Calculated properties

Q: What does DFT-HSE06 give for Rb2ZnGeSe4 (P4/nbm)?
A: The density is 4.452 g/cm³, the mean distance to the nearest neighbour is 2.638 Å, the lattice constant a is 8.362 Å and the lattice constant c is 6.667 Å.